Calculated properties

2H-moly disulfide in P63/mmc, hydrogen–nitrogen complex (H_i–N_S), 2H stacking, experimental cell dimensions, defect charge 0, trigonal C3v configuration; RPBE; nitrogen–hydrogen bond distance in the defect center: 1.022 Å
an isolated pair of neutral In and Tl atoms, lowest electronic state found, relative to the separate atoms; scalar-relativistic CCSD(T) (remark: not checked against measurements); pair potential V(r) at r = 0.9 Å: 531.2 eV; pair potential V(r) at r = 1 Å: 339.7 eV; pair potential V(r) at r = 1.1 Å: 222.4 eV
Ga–O bond cleavage in the Ga silicate cluster model [Ga(OH)3-OSi(OH)3]⁻ by OH⁻ in aqueous solution, 3 additional explicit water molecules, 1 M etchant, hydrolysis; ωB97M-V/SMD//B3LYP-D4 (remark: this method missed its lab check; continuum solvation is poor at so high a charge; includes the metal's uptake of water; the metal may hold too few waters; forms with a further bridge, which can be much lower, were left out); ΔG(separated reactants → reactant complex) at 25 °C: -4.7 kJ/mol; Gibbs free energy of activation for Ga–O bond cleavage at 25 °C relative to the separated reactants: 30.6 kJ/mol; ΔG of the product complex vs. separated reactants (25 °C): 13.1 kJ/mol
H2SO4 attack on a Si(OH)F2-OSiH3 cluster representing SiO2 with Si–O bond rupture in aqueous medium, associative mechanism, 3 additional explicit waters, preformed etchant complex at 1 mol/L; LC-ωPBE-D3(BJ)/SMD//B3LYP-D4 (remark: this method missed its lab check; the change with temperature is unreliable); decadic logarithm of the Eyring–Polanyi rate per bond in s⁻¹ at 80 °C with the pre-formed etchant complex at 1 mol dm⁻³: 0.1; decadic logarithm of the Eyring–Polanyi rate per bond in s⁻¹ at 160 °C with the pre-formed etchant complex at 1 mol dm⁻³: 0.6